Calculated properties

At the r2SCAN+rVV10 level, CuRe3Te4Br2 (P-1) shows a formation energy of -0.26 eV/atom.